Computed values

compound, space group, theory, states at the Fermi level per eV per atom of its element (Mn 3d), states at the Fermi level per eV per atom of its element (Ni 3d), states at the Fermi level per eV per atom of its element (Pd 4d)
Mn2NiPd5, I4/mmm, r²SCAN, 0.23, 1.20, 0.49